First-principles data

La<sub>5</sub>Si<sub>3</sub> [I4/mcm] by r²SCAN -> lowest zone-center optical phonon frequency 23 1/cm, maximum zone-center phonon frequency without the nonanalytic correction 285 1/cm
B2AsP [I-42d] by r²SCAN -> lattice thermal conductivity κ<sub>a</sub> at room temperature from r2SCAN BTE calculations 262.88 W/m·K, lattice contribution to the thermal conductivity along b at room temperature (Boltzmann transport, r2SCAN meta-GGA) 262.88 W/m·K, c-axis lattice thermal conductivity at room temperature from the Boltzmann transport equation with r2SCAN 263.23 W/m·K, phonon MFP at 50% of cumulative κ<sub>L</sub> at room temperature from the Boltzmann transport equation with r2SCAN 740.5 nm, isotopically pure average lattice thermal conductivity at room temperature (r2SCAN, BTE) 274.25 W/m·K, proportion of heat-carrying phonon scattering due to four-phonon interactions in an r2SCAN BTE calculation at room temperature 3.5 %
Zn2Si2As3P [C2] by r2SCAN+rVV10 -> incompressibility 83 GPa
praseodymium copper silicide (PrCu2Si2) [I4/mmm] by r2SCAN+rVV10 -> calculated density 6.55 g/cc, decomposition energy ΔE<sub>d</sub> (compound minus competing phases) -72 meV atom⁻¹, density of states at the Fermi level 0.24 per eV per atom
ZnAlON [Pmn21] by r²SCAN -> formation energy -1.70 eV/atom
BeTe [F-43m], temperature: 300 by Boltzmann equation in PET-MAD, on a structure that the potential relaxed and DFT didn't -> isotropic average of the lattice thermal conductivity κ<sub>l</sub> at room temperature from MLP-based BTE calculations 74.89 W/m·K, lattice thermal conductivity along the most conductive direction at room temperature from the Boltzmann transport equation with a machine-learned potential 74.89 W/m·K, lattice contribution to the thermal conductivity at room temperature, minimized over direction (Boltzmann equation, ML interatomic potential) 74.89 W/m·K, ratio of maximum to minimum directional lattice thermal conductivity at room temperature from the Boltzmann transport equation with a machine learning interatomic potential 1.00, mean phonon thermal conductivity κ<sub>ph</sub> at room temperature for isotopically pure material (Boltzmann transport, machine-learned force field) 122.83 W/m·K, mode-averaged relative phonon linewidth ⟨Γ/ω⟩ (MLFF + BTE, 300 K) 0.30 %
GaSbS<sub>4</sub> [P2/m] by HSE -> theoretical smallest valence-to-conduction band separation at the same k-point 1.49 eV
CuZn2GaTe4 [I-42m] by phonons at Γ and the response to a field (r2SCAN+rVV10) -> static permittivity entered in the AMSET transport calculation 11.5, effective polar optical phonon energy 24 meV
Fe3RhAs8 [P2/m] by r²SCAN -> mean atomic volume 15.8 Å^3/atom
MgCoGe<sub>2</sub>O<sub>6</sub> [C2/c] by HSE -> phonon mean free path at 50% cumulative lattice thermal conductivity at room temperature (BTE, HSE06) 64.4 nm, four-phonon scattering rate normalized to the total rate for heat-carrying phonons at room temperature (BTE at the HSE06 level) 3.8 %
LaCu<sub>6</sub>Ag<sub>6</sub> [Immm] by GGA-PBEsol -> calculated density 9.61 g/cc, density of states at the Fermi level 0.38 per eV per atom
Hf<sub>3</sub>Cu<sub>4</sub>Si<sub>2</sub> [P-62m] by r²SCAN -> incompressibility 160 GPa
GaAlAsP [R3m] by HSE -> a-axis lattice thermal conductivity at room temperature (BTE, HSE06) 53.05 W/m·K, phononic thermal conductivity κ<sub>ph</sub> parallel to the crystallographic b axis at room temperature from the BTE at the HSE06 level 53.05 W/m·K, phonon thermal conductivity along c at room temperature from Boltzmann transport calculations with the HSE06 hybrid functional 46.88 W/m·K, phonon mean free path at 50% cumulative lattice thermal conductivity at room temperature (BTE, HSE06) 290.2 nm, isotropic average of κ<sub>l</sub> at room temperature in the absence of isotopic disorder (HSE06 Boltzmann transport calculation) 52.38 W/m·K, four-phonon scattering rate normalized to the total rate for heat-carrying phonons at room temperature (BTE at the HSE06 level) 8.2 %
Mo5GaC2 [Immm], (103) surface by r²SCAN -> work function 4.79 eV
Sc<sub>2</sub>SeO<sub>6</sub> [P2<sub>1</sub>2<sub>1</sub>2<sub>1</sub>] by r²SCAN -> elastic shear modulus 68 GPa, Young's modulus (Y) 180 GPa
Sc4GeTe3 [R3m] by r2SCAN+rVV10 -> mean atomic volume 24.2 Å^3/atom